## monoclinic LaV2O6 [C2/m], +3% (010) biaxial strain, out-of-plane dimension fixed
HSE06 results
calculated energy band gap: 0.00 eV

## monoclinic SrPb5Te6 [C2/m]
r2SCANh results
calculated energy band gap: 1.77 eV

## orthorhombic In4PAsSb2 [Aem2], at 1 gigapascals
r2SCANh results
calculated energy band gap: 0.60 eV

## monoclinic Hf2S2SeTe [Cm], Cm ordering, 30% unlike pairs
HSE06 results
remark: doubtful: a label or description may not fit the structure that was computed
calculated energy band gap: 0.52 eV

## Mo7Co6 [R-3m], +1.5% uniaxial strain along [1-100]
PBEsol results
calculated energy band gap: 0.00 eV

## trigonal HgAsSb [P3m1], -1% equibiaxial strain in (0001)
LDA results
remark: doubtful: it relaxed to a cell whose proportions differ from the given one's by over 8%
calculated energy band gap: 0.00 eV

## Se [R-3m], at 2 GPa
HSE06+D3(BJ) results
calculated energy band gap: 0.00 eV
experiment: Se (P3121) at ambient pressure: band gap = 1.8 eV (0 K)

## TiCo2Si6 [P-3m1], -3% biaxial strain in the (11-20) plane
BLYP results
calculated energy band gap: 0.00 eV